Simulation summary

* D03 LaMg₃(100)/monoclinic BiVO₄(010): r2SCAN+rVV10 closest atomic contact across the interface 1.94 angstrom, interface dipole Δ -1.70 eV
* oP₁₀-CrB₄(100)/orthorhombic AlO₂H(100): r2SCAN+rVV10 closest atomic contact across the interface 1.87 angstrom, interface dipole Δ 0.90 eV
* cubic LaPb₃(110)/orthorhombic Sc₂Se₃(001): r2SCAN+rVV10 closest atomic contact across the interface 2.99 angstrom, interface dipole Δ -1.14 eV
* cubic SrN₂O₆(100)/cubic Cu₃TaSe₄(100): r2SCAN+rVV10 closest atomic contact across the interface 1.93 angstrom
* rhombohedral Sb(0001)/cubic GaN(110): r2SCAN+rVV10 closest atomic contact across the interface 2.13 angstrom, interface dipole Δ -0.38 eV
* rock-salt LaBi(100)/monazite NdPO₄(001): r2SCAN+rVV10 closest atomic contact across the interface 2.51 angstrom, interface dipole Δ 0.05 eV
* P4132 Mo3Al2C(110) on Fm-3m Mg2Sn(110): r2SCAN+rVV10 closest atomic contact across the interface 2.69 angstrom, interface dipole Δ 0.14 eV
* C15 LuIr₂(111)/orthorhombic InS(010): r2SCAN+rVV10 closest atomic contact across the interface 2.43 angstrom, interface dipole Δ -1.80 eV